Calculated properties

Zr<sub>5</sub>O<sub>2</sub> in C2/c
functional: DFT (PBEsol)
ρ<sub>calc</sub>: 6.98 g/cm³
energy relative to competing phases: 6 meV/atom
density of states at the Fermi level: 0.39 per eV per atom

ordered Mg<sub>0.5</sub>Cd<sub>0.25</sub>Zn<sub>0.25</sub>O in I-42m
functional: DFT (r2SCAN)
ρ<sub>calc</sub>: 4.71 g/cm³
energy relative to competing phases: 100 meV/atom
cohesion energy: 4.27 eV atom⁻¹

ordered ZnSe<sub>0.25</sub>S<sub>0.75</sub> in R3m
functional: hybrid DFT (HSE06)
computed band gap: 2.72 eV

RhBi<sub>7</sub>Br<sub>8</sub> in P2<sub>1</sub>/c, (100) face
functional: r²SCAN+rVV10
specific surface energy: 0.22 J/m^2

Ga<sub>6</sub>Ba<sub>2</sub>O<sub>11</sub> in Pnnm
functional: DFT (r2SCAN)
bulk elastic modulus: 113 GPa

Ti<sub>3</sub>CN<sub>2</sub> in P-3m1
functional: DFT (r2SCAN)
magnetic moment: 0.00 μ_B/atom

FeMn<sub>3</sub>Ge<sub>2</sub> in Ibam
functional: DFT (r2SCAN)
ρ<sub>calc</sub>: 6.95 g/cm³
energy relative to competing phases: 8 meV/atom
cohesion energy: 3.85 eV atom⁻¹
density of states at the Fermi level: 0.70 per eV per atom

RuSc<sub>2</sub>Si<sub>2</sub> in C2/m
functional: DFT (r2SCAN)
formation energy: -0.93 eV atom⁻¹